First-principles data

[DFT-HSE06] 2H-MoS₂, carbon–chlorine defect pair (C_S–Cl_S), 2H stacking, experimental cell dimensions, defect charge -1, trigonal C3v configuration: average distance between the defect C atom and 3 neighboring Mo atoms = 1.985 Å